compound, symmetry, theory, GH [GPa], E_VRH [GPa], c11 [GPa], c12 [GPa], c13 [GPa], c33 [GPa]
tetragonal ZnCuY2, "P4/mmm, #123", MACE-MPA-0 (machine-learned potential), 33.28, 85.17, 98.90, 49.35, 48.38, 90.54